Computed values

We ran r2SCAN+rVV10 on the reaction Hf(NEtMe)4 → C12H31HfN4* + H* (by C-H scission; Hf(NEtMe)4 = tetrakis(ethylmethylamido)hafnium) at a full inhibitor layer of bis(dimethylamino)dimethylsilane (bound by SiMe2(NMe2)2 → SiC4H12N* + C2H6N*; 1.3 per nm²), less one molecule per cell, on clean (110) surface of tungsten (1.48 nm² supercell) and found that its Bader atomic charge of the W atom taking part in the reaction, at the transition state is 0.20 e, its Bader atomic charge of the C atom taking part in the reaction, at the transition state is 0.15 e and its Bader atomic charge of the H atom taking part in the reaction, at the transition state is -0.12 e.